- MgV2O6 (C2/c), In substituting for Mg, 1 in 4: rMS-RPBEl (remark: doubtful: it includes the strain energy of another functional's geometry) energy of substitution 3.41 eV
- monoclinic ordered HfS₀.₅Se₁.₅ (P2/m), As at the S position (As_S), 1-in-4 replacement: rVV10 energy of substitution 2.59 eV
- tetragonal Ir₅Sc₄Y (P4/mmm), Mg at the Sc position (Mg_Sc) (8-fold site), 1-in-16 replacement: SOGGA11 energy of substitution 1.19 eV
- monoclinic As₂LaMgNi₂ (C2/m), Cd at the Mg position (Cd_Mg), 1-in-4 replacement: DFT (r2SCAN) energy of substitution 1.35 eV
- tetragonal AlCu₂Ni (P4/mmm), Hg at the Al position (Hg_Al), 1-in-8 replacement: hybrid DFT (HSE06) energy of substitution 1.53 eV
- tetragonal LaMg₂Si₂ (P4/mmm), Zn at the Si position (Zn_Si), 1-in-16 replacement: DFT (r2SCAN) energy of substitution 0.59 eV
- monoclinic BiKP₂S₆ (P2₁), Se at the S position (Se_S) (site 2 of 6), 1-in-24 replacement: r2SCAN+rVV10 (remark: doubtful: it includes the strain energy of another functional's geometry) energy of substitution 0.45 eV
- monoclinic tungsten monoboride (WB) (C2/c), In at the W position (In_W), 1-in-14 replacement: MACE-MPA-0 (machine-learned potential) energy of substitution 3.49 eV